rev-vdW-DF2 run on a 3-atom Sn cluster on monolayer MoS2, unreacted with the surface (remark: the same calculation in r2SCAN+rVV10 missed its lab check) finished: energy of the heaped or upright form less the flat-lying form = 0.33 eV